Computed values

We ran PBE+U on the point defect Hg_In in delafossite copper indium oxide (substituted fraction x = 1/7) and found that its net spin moment of the cell is 0.997 μB and its largest spin moment on one atom is 0.160 μB.
We ran PBEsol on the point defect Pb_Sc in a sheet of ScSbS3 (25% Pb substitution) (remark: doubtful: the moment doesn't fit the electron count, so bands are partly filled on this k-mesh) and found that its net spin moment of the cell is 0.556 μB and its largest spin moment on one atom is 0.071 μB.
When the point defect v_P× in AsPS3 [No. 14] (40-atom supercell) is calculated with vdW-DF, the net spin moment of the cell is 1 μB and the largest spin moment on one atom is 0.462 μB.
When the point defect As_O in Li8S3O [No. 221] (substituted fraction x = 1/4) is calculated with r2SCAN, the net spin moment of the cell is 1 μB and the largest spin moment on one atom is 0.317 μB.